orthorhombic Ni2CoSi3(001) in Cmmm / r²SCAN / surface energy: 1.82 J m⁻²